{"compound": "tetragonal SnIn2CuAu2", "space_group": "P-4m2", "system": "In-site Pb (Pb_In) (4-fold site), 1-in-8 replacement", "method": "DFT (PBEsol)", "ΔE_sub [eV]": 0.50}
{"compound": "orthorhombic Ta2O5", "space_group": "Cmmm", "system": "Ta-site vanadium, 1-in-8 replacement", "method": "HSE06 hybrid DFT", "ΔE_sub [eV]": 2.59}
{"compound": "monoclinic InNa3P2O8", "space_group": "C2/m", "system": "O-site N (N_O) (site 3 of 3), 1-in-24 replacement", "method": "r²SCAN+D3(BJ)-ATM", "net spin magnetic moment per cell [μ_B]": 1, "maximum atom-resolved spin moment [μ_B]": 0.556}
{"compound": "tetragonal Sn2AuPtSr", "space_group": "P4/nmm", "system": "(100) surface, 4.7 Å thick film", "method": "DFT (PBEsol)", "density of states N(E) averaged over approximately EF ± 0.2 eV [states/eV per atom]": 0.518}
{"compound": "rhombohedral InTi3N", "space_group": "R-3m", "system": "Ti-site Ag (Ag_Ti), 1-in-21 replacement", "method": "SOGGA11", "remark": "doubtful: it includes the strain energy of another functional's geometry", "ΔE_sub [eV]": 2.01}
{"compound": "cubic GaCoRhFe", "space_group": "F-43m", "method": "r2SCAN meta-GGA", "maximum atom-resolved spin moment [μ_B]": 3.221}
{"compound": "CdI2-type SiS2", "space_group": "P-3m1", "system": "sheet, 2 layers", "method": "r²SCAN+D3(BJ)", "ionization energy [eV]": 6.73}
{"compound": "CsCN5O2", "space_group": "Cc", "method": "r2SCAN meta-GGA", "volume [Å3/atom]": 16.7}
{"compound": "hexagonal AlPtHf", "space_group": "P-62m", "system": "(10-10) surface, 12.3 Å thick film", "method": "vdW-DF2", "electron work function [eV]": 4.36}
{"compound": "tetragonal IrLaGeN", "space_group": "P4/nmm", "system": "(100) surface, 12.1 Å thick film", "method": "HSE06 hybrid DFT", "remark": "doubtful: it includes the strain energy of another functional's geometry", "surface formation energy [J/m²]": 1.33}
{"compound": "cubic AlNaRb2H6", "space_group": "Fm-3m", "system": "neutral H interstitial (H_i), supercell size: 40 atoms", "method": "PBEsol+D3(BJ)", "net spin magnetic moment per cell [μ_B]": 0.926, "maximum atom-resolved spin moment [μ_B]": 0.082}
{"compound": "A15 SnTa3", "system": "Ta-site Y (Y_Ta), 1-in-24 replacement", "method": "SevenNet-l3i5 (machine-learned potential)", "ΔE_sub [eV]": 0.79}
{"compound": "triclinic ZrO2I2", "space_group": "P-1", "method": "r²SCAN+D3(BJ)", "harmonic mean of the directional hole effective masses [m0]": 0.871}
{"compound": "ZrTa4C3", "space_group": "P63/mmc", "system": "Ge substituting for C (site 1 of 2), 5.56% Ge", "method": "SOGGA11", "density of states N(E) averaged over approximately EF ± 0.4 eV [states/eV per atom]": 0.529}
{"compound": "cubic Sn7Ru3", "space_group": "Im-3m", "system": "Sn-site Fe (Fe_Sn) (7-fold site), 1-in-28 replacement", "method": "MACE-MPA-0 (machine-learned potential)", "ΔE_sub [eV]": 1.39}
{"compound": "Zn3Cd3S2SeTe3", "space_group": "Cm", "method": "HSE06 hybrid DFT", "formation energy from the elements [eV per atom]": -0.68}